{"compound": "Σ33 (554)[1-10] symmetric tilt grain boundary in fcc Al", "method": "DFT-r2SCAN", "minimum Al-Al distance [Å]": 2.64}